tetragonal (NH₄)₂CuCl₄·2H₂O (P4₂/mnm)
functional: r2SCAN+rVV10 shifted to the HSE06 gap
onset of direct absorption at 1 per μm: 3.45 eV
computed onset above band gap: 0.18 eV
onset of direct absorption at 10 per μm: 3.56 eV
direct absorption at 589 nm: 0.00 per μm
efficiency of an ideal solar cell 0.5 μm thick by direct absorption: 1.3 %

KTlOsF6 (C2)
functional: DFT-r2SCAN
hole mass (at 21° from [101]): 17 m_e
hole mass (along b): 43 m_e

monoclinic RhTe₄Ti₂ (C2/m)
functional: DFT-HSE06
computed band gap: 0.00 eV

C24H36N10Ni (P-1)
functional: r2SCAN+rVV10
electron density of states mass: 7.1 m_e
effective density of conduction states at 300 K: 4.7e+20 per cm³
distance to the next conduction band: 0.52 eV
hole mass: 8.7 m_e
hole density of states mass: 8.8 m_e
effective density of valence states at 300 K: 6.5e+20 per cm³